(101) NdCuBi2 surface (P4/nmm, #129) by r2SCAN+rVV10 -> vacuum work function 4.23 eV
(21-34) Mg3In4 surface (R-3, #148) by r2SCAN+rVV10 -> vacuum work function 3.86 eV
(312) SrCa2CuZn2Si3 surface (Cmcm, #63) by LDA -> vacuum work function 3.82 eV
(11-22) PtMo2N3 surface (P-6m2, #187) by r²SCAN -> vacuum work function 3.64 eV